InGaPAs (#156), +2% biaxial strain in the (0001) plane by DFT (PBE) => volume 25.9 Å³ per atom
HfZrTi2Se8 (C222), -1.5% biaxial strain in the (010) plane by DFT (PBEsol) => volume 22.8 Å³ per atom
MoSSe (P-6m2), -1% biaxial strain in the (0001) plane by GFN1-xTB (tight binding) (remark: doubtful: it relaxed to a cell whose proportions differ from the given one's by over 8%) => volume 18.7 Å³ per atom
Sr$_{2}$TiGeO$_{6}$ (#225) by SevenNet-l3i5 (machine-learned potential) => volume 11.8 Å³ per atom